With r2SCAN, we obtain for AgInGa6 (space group Pmm2) a plasma frequency of 7.64 eV, a rms Fermi velocity of 11.7 ×10⁵ m/s, a resistivity times mean free path of 10.5 ×10⁻¹⁶ Ω m², a lowest plasma frequency of 6.38 eV, a highest plasma frequency of 8.94 eV and a resistivity times mean free path along best axis of 8.20 ×10⁻¹⁶ Ω m².

Calculations on Ca3Pt5Ga6 (space group Pmmn) with r2SCAN yield a plasma frequency of 3.91 eV, a rms Fermi velocity of 4.69 ×10⁵ m/s, a resistivity times mean free path of 16.4 ×10⁻¹⁶ Ω m², a lowest plasma frequency of 2.38 eV, a highest plasma frequency of 5.16 eV and a resistivity times mean free path along best axis of 10.0 ×10⁻¹⁶ Ω m².

Calculations on RhRu₃Hf₄ (space group #139) with r2SCAN yield a plasma frequency of 4.06 eV, a rms Fermi velocity of 4.88 ×10⁵ m/s, a resistivity times mean free path of 15.7 ×10⁻¹⁶ Ω m², a lowest plasma frequency of 3.61 eV, a highest plasma frequency of 4.27 eV and a resistivity times mean free path along best axis of 13.9 ×10⁻¹⁶ Ω m².

Calculations on Pt₆NiMo (space group #12) with r2SCAN yield a plasma frequency of 3.50 eV, a rms Fermi velocity of 2.90 ×10⁵ m/s, a resistivity times mean free path of 13.1 ×10⁻¹⁶ Ω m², a lowest plasma frequency of 3.22 eV, a highest plasma frequency of 3.78 eV and a resistivity times mean free path along best axis of 12.1 ×10⁻¹⁶ Ω m².